DFT results

With DFT (r2SCAN), we obtain for Co₂Pd₂Pt₃ intermetallic (C2/m, No. 12) a stiffness coefficient c11 of 323 GPa, a stiffness coefficient c12 of 186 GPa, a stiffness coefficient c13 of 146 GPa, a stiffness coefficient c22 of 279 GPa, a stiffness coefficient c23 of 195 GPa and a stiffness coefficient c33 of 300 GPa.
Calculations on ScFe₂C₂ (scandium iron carbide) (Fddd, No. 70) with DFT (r2SCAN) yield a resistivity–mean free path product along the worst axis of 20.9 ×10⁻¹⁶ Ω m² and a current spin polarization of 4 %.
Calculations on Pt6AuAl (P4/mmm) with DFT (r2SCAN) yield a bare intraband plasma frequency ħω_p of 5.77 eV, a minimum principal-axis bare plasma energy ħω_p,min of 5.36 eV, a localised surface plasmon Q factor (−ε1/ε2) for 633 nm light of 0.43, a fraction of incident sunlight absorbed by an opaque specimen of 30 %, a VLT (10 nm film) of 20 % and a spectral extent of optical hyperbolicity of 0.00 eV.
With r2SCAN+rVV10, we obtain for NaIn2PuI6 (R3) a magnitude of the Pu spin magnetic moment with spin-orbit coupling of 4.75 μ_B and a total spin moment (SOC included) of 4.87 μB per formula unit.